{"formula": "Rb3GdLu2O6", "sg": "P63/mcm", "xc": "r²SCAN", "remark": "the magnetic order is undecided", "net magnetic moment μ [Bohr magnetons per atom]": 0.6}
{"formula": "Mg₃Pd₁₃Si₂", "sg": "P4/mmm, tetragonal", "xc": "GGA-PBEsol", "net magnetic moment μ [Bohr magnetons per atom]": 0.0}
{"formula": "Ni₂Pd₆Au₃ZnAl₆", "sg": "Cm, monoclinic", "xc": "r²SCAN", "net magnetic moment μ [Bohr magnetons per atom]": 0.0}
{"formula": "NaHf₄N₅", "sg": "Immm, orthorhombic", "xc": "r²SCAN", "net magnetic moment μ [Bohr magnetons per atom]": 0.0}
{"formula": "Ti₅AlSn₃", "sg": "Pnma, orthorhombic", "xc": "r²SCAN", "net magnetic moment μ [Bohr magnetons per atom]": 0.0}
{"formula": "CsRbS4", "sg": "I-42d", "xc": "r2SCAN+rVV10", "net magnetic moment μ [Bohr magnetons per atom]": 0.0}
{"formula": "PdHf₁₈Sn₅O₄₈", "sg": "C2, monoclinic", "xc": "B3LYP", "net magnetic moment μ [Bohr magnetons per atom]": 0.0}
{"formula": "PbLa₆O₄(PO₄)₄", "sg": "P-1, triclinic", "xc": "HSE", "net magnetic moment μ [Bohr magnetons per atom]": 0.0}
{"formula": "BeAl4B2O10", "sg": "P-1", "xc": "r²SCAN", "net magnetic moment μ [Bohr magnetons per atom]": 0.0}
{"formula": "ZnUZr₂₂O₂₄N₁₆", "sg": "Pm, monoclinic", "xc": "r2SCANh", "net magnetic moment μ [Bohr magnetons per atom]": 0.0}
{"formula": "TiSi₃₅C₃₆", "sg": "P3m1, trigonal", "xc": "HSE06+D3", "net magnetic moment μ [Bohr magnetons per atom]": 0.0}
{"formula": "HfGeSe", "sg": "I4/mmm", "xc": "r2SCAN+rVV10", "net magnetic moment μ [Bohr magnetons per atom]": 0.0}
{"formula": "NiAgAl2", "sg": "Fm-3m", "xc": "r²SCAN", "net magnetic moment μ [Bohr magnetons per atom]": 0.0}
{"formula": "HP-Bi2O3", "sg": "P31c", "xc": "HSE", "net magnetic moment μ [Bohr magnetons per atom]": 0.0}
{"formula": "ZnFe₂(SeO₄)₄", "sg": "P-1, triclinic", "xc": "r2SCAN+U", "remark": "the magnetic order is undecided", "net magnetic moment μ [Bohr magnetons per atom]": 0.0}
{"formula": "Mg₁₅BAsS₁₅", "sg": "R3m, rhombohedral", "xc": "r2SCANh", "net magnetic moment μ [Bohr magnetons per atom]": 0.0}